When TlBC4N4 [I41/a] is calculated with r²SCAN, the conduction-band effective mass is 2.90 m_e. When Y5Pd2Au [I4/mcm, no. 140] is calculated with r²SCAN, the number of interstitial electrons per formula unit is 0.14.